| Crystal | Symmetry | Functional | Remark | Magnetic moment [μB/atom] |
|---|---|---|---|---|
| BiScF6 | Fm-3m | DFT (PBE) | - | 0.0 |
| Pd5Cu10Sn3 | I4mm | DFT (r2SCAN) | - | 0.0 |
| CaB2C2 | I4/mcm | hybrid DFT (HSE06) | - | 0.0 |
| Pt4CuAl3 | Pbam | DFT (PBE) | - | 0.0 |
| Ru4SbTe7 | R3 | vdW-DF-cx | - | 0.0 |
| VFeRh | I4mm | DFT (r2SCAN) | - | 0.0 |
| Rb3Np4O13 | Cmcm | DFT (r2SCAN) | - | 0.0 |
| Cs2LiAlH6 | P-3m1 | DFT (r2SCAN) | - | 0.0 |
| ErIr2In | Fm-3m | DFT (r2SCAN) | 4f moments left out | 0.0 |
| LiAlSi3O8 | C2 | DFT (r2SCAN) | - | 0.0 |
| CaMnGe | P4/nmm | r2SCAN+rVV10 | - | 0.0 |
| PtCuAl | P2/m | DFT (r2SCAN) | - | 0.0 |
| Co2AsO6 | Pnn2 | r2SCAN+U | - | 0.1 |
| Li2Sr2MnO4F3 | P-421m | r2SCAN+U | - | 0.0 |
| Mg2SiS4 | I-42m | DFT (PBE) | - | 0.0 |
| RbGd2SbS2 | P63/mmc | DFT (PBE) | - | 0.0 |
| Er2CuSi3 | Fmmm | DFT (PBE) | 4f moments left out | 0.0 |
| LiMnTiI6 | P312 | r2SCAN+U+rVV10 | the magnetic order is undecided | 0.0 |
| Ba6Cr5SiO16 | Imm2 | r2SCAN+U | the magnetic order is undecided | 0.1 |
| LiHfOsBi | F-43m | DFT (PBE) | - | 0.0 |
| Mg2PCl | Pna21 | r2SCAN+rVV10 | - | 0.0 |
| Fe2W2O9 | I4/m | r2SCAN+U | - | 0.0 |
| KAuI3 | P21/c | r2SCAN+rVV10 | - | 0.0 |
| Ca2SeS | R-3m | r2SCAN+rVV10 | - | 0.0 |